First-principles data

* AgMoSbO6 (space group P-31c): r²SCAN shear modulus 23.3 GPa, Young's modulus 63.8 GPa, Poisson ratio 0.37, density 5.87 g/cm³, hydrostatic bulk modulus 59.1 GPa, universal anisotropy index 3.2